DFT results

crystal & symmetry & system & method & remark & electron effective mass m* [m_0] \\
\hline
CH2ClI & Pna21 & -1% biaxial strain in the (001) plane & LDA & - & 1.48 \\
C$_{4}$H$_{6}$Cl$_{10}$Si$_{4}$ & #2 & external pressure of 4 GPa & r²SCAN+D3(BJ) & - & 1.34 \\
Nb$_{2}$SrBa$_{3}$O$_{9}$ & #164 & - & MS-PBEl & doubtful: the result may have an error that comes from the set-up or the analysis & 0.91 \\
Be2SnGePAs3 & P1 & at 1 GPa & r2SCAN & - & 0.32 \\
Mg$_{6}$Te$_{5}$Se & #12 & uniaxial [010] strain of -3.6%, laterally clamped & LAK & - & 0.24 \\
C$_{10}$H$_{4}$Cl$_{5}$NO$_{2}$S & #2 & [001] axis strained uniaxially by -3% & rVV10 & - & 3.71 \\
stannite Cu2CdSiTe4 & I-42m & -2.4% biaxial strain in the (110) plane & HSE06 & - & 0.20 \\
NbTaSr$_{2}$O$_{7}$ & #38 & - & PBEsol & - & 0.68 \\
Li$_{14}$P$_{2}$N$_{6}$O$_{3}$ & #147 & (0001)-plane biaxial strain: -1.2% & r2SCAN & - & 0.69 \\
Sn$_{2}$HfS$_{2}$Se$_{4}$ & #156 & - & LDA & - & 0.41 \\
GaLuB$_{2}$O$_{6}$ & #148 & (0001)-plane biaxial strain: -3% & PBEsol & - & 0.58 \\
TaPb$_{2}$BiO$_{6}$ & #87 & - & PBEsol & - & 0.39 \\
As$_{2}$S$_{2}$Se & #166 & under biaxial strain of +1.5% in the (0001) plane, other dimensions fixed & HSE06+D3 & - & 0.19 \\
YMg$_{2}$PO$_{6}$ & #146 & - & LDA & - & 1.22 \\
Rb2KAg3Sb2 & R-3m & +2% biaxial strain in the (10-10) plane & PBEsol & - & 0.31 \\
C$_{10}$H$_{10}$Br$_{4}$N$_{2}$Pt & #12 & [001], [010] shear strain component = +3% & r²SCAN+D3(BJ) & - & 3.00 \\
cadmium silicon phosphide & #122 & (001)-plane biaxial strain: +0.75% & TASK & - & 0.36 \\
Ga5Sb2AsS3 & Pmm2 & - & r²SCAN+SOC & - & 0.22 \\
C$_{10}$H$_{8}$ClP$_{3}$ & #2 & - & rVV10 & - & 2.37 \\
alpha-Al$_{4}$SiC$_{4}$ & - & (0001)-plane biaxial strain: -2% & r²SCAN-L & - & 0.35 \\
C$_{10}$H$_{14}$O$_{4}$Pt & #2 & (001)-plane biaxial strain: +1% & rVV10 & - & 3.14 \\
Bi$_{4}$PbSrO$_{8}$ & #8 & - & r²SCAN+D3(BJ) & - & 0.52 \\
Se & C2221 & -3% uniaxial strain along [010] & HSE06+D3(BJ) & - & 0.80 \\
SiSn & #216 & (111)-plane biaxial strain: -0.75% & PBEsol & - & 0.13 \\